First-principles data

transition-state theory on r2SCAN+rVV10 (no better than guessing on published processes) gives the initial uptake of (ethylcyclopentadienyl)(pyrrolyl)ruthenium after the inhibitor (dimethylamino)trimethylsilane (100 Pa; a full layer wherever it stays) on bare Ru(0001) versus methylated amorphous SiO2 (a model of SiOCH), with 2.8 Si-CH3 and 1.4 OH per nm² (precursor at 10 Pa) (remark: this method missed its lab check on sticking probabilities; first steps on ideal surfaces, not a film's selectivity; one patch of a glass that a learned potential made; the limits are for a further step that takes 1 s or no time; the slab may have a lower form; this approach missed its lab check on selectivity; uptake on Ru(0001) is rough; uptake on SiOCH is rough) a minimum log10 ratio of the uptake rate on Ru(0001) to that on SiOCH at 150 °C of 10.6, a minimum log10 ratio of the uptake rate on Ru(0001) to that on SiOCH at 250 °C of 7.6, a minimum log10 ratio of the uptake rate on Ru(0001) to that on SiOCH at 350 °C of 5.5, an upper limit of log10 of the uptake rate on Ru(0001) over that on SiOCH at 150 °C of 16.3, an upper limit of log10 of the uptake rate on Ru(0001) over that on SiOCH at 250 °C of 12.1 and an upper limit of log10 of the uptake rate on Ru(0001) over that on SiOCH at 350 °C of 9.4.